monoclinic ordered Mg0.25Zn0.75SiN2 (No. 5) by PET-OMat-S+D3(BJ) (machine-learned potential) -> bulk modulus 194 GPa
CaPtAl (P4/nmm) by DFT (PBEsol) -> lowest optical phonon at the zone centre (negative if imaginary) 84.27 cm⁻¹
MgSb2F8 (C2/m), sheet, 2 layers by HSE06+D3 -> cleavage energy 0.27 J/m2
cubic Cu3AsS4 (No. 215), neutral arsenic-on-sulfur antisite, pure-element reservoirs, 32-atom supercell by MACE-MPA-0 (machine-learned potential) -> formation energy 0.56 eV
NbRhNi8Al2 (P4/mmm) by r2SCAN meta-GGA -> lattice constant a 3.640 Å, lattice constant c 10.52 Å
In2Ga2AlAs5 (I-4m2) by r2SCAN meta-GGA -> formation energy -0.45 eV/atom
monoclinic cesium trifluoromethoxide (No. 14) by SevenNet-0 (machine-learned potential) -> formation energy -2.02 eV/atom
orthorhombic La2YLuO4Te2 (No. 38) by HSE06 hybrid DFT -> bulk modulus 79 GPa
orthorhombic TiMoAl2(0 1 0) surface (No. 44), t_film = 12.6 Å by WC -> computed band gap 0.00 eV
tetragonal HfMoSb (No. 139) by DFT (PBEsol) -> elastic constant C33 245.6 GPa, elastic constant C44 19.78 GPa, Poisson's ratio (Hill average) 0.337
orthorhombic NaPdPS4 (No. 69), neutral phosphorus-on-sulfur antisite, pure-element reservoirs, 28-atom supercell by r2SCAN meta-GGA -> formation energy 1.63 eV
cubic CsLiSeO4(1 1 0) surface (No. 216), t_film = 14.4 Å by DFT (PBEsol) -> electron affinity 3.02 eV
rhombohedral GeAs2Te4 (No. 166), chlorine incorporated on the germanium sublattice, site fraction 1/4 by r2SCAN+SOC (remark: doubtful: it includes the strain energy of another functional's geometry) -> substitution energy 0.17 eV
tetragonal YPd5Si (No. 123), neutral vacancy on the palladium sublattice (11-fold site), 28-atom simulation cell by r2SCAN meta-GGA -> largest shift of a host atom 0.144 Å
monoclinic ordered TiTaGe1.5Si2.5 (No. 5), neutral vacancy on the titanium sublattice (next to 4 Ge, 6 Si and 4 Ta), pure-element reservoirs, 24-atom supercell by HSE06 hybrid DFT (remark: doubtful: it includes the strain energy of another functional's geometry) -> formation energy 3.69 eV
monoclinic RaMn2O3 (No. 12), neutral fluorine interstitial, 36-atom simulation cell by DFT (PBEsol) -> net spin moment of the cell 1 μB, largest spin moment on one atom 3.875 μB